crystal & symmetry & functional & result \\
\hline
Zn₅SSe₄ & R3m & Stillinger-Weber (force field) & lowest zone-center optical phonon frequency (negative if imaginary) 46.88 cm^-1 \\
BAl₄PSb₄ & R3m & PBEsol & atomic volume 25.0 Å^3/atom \\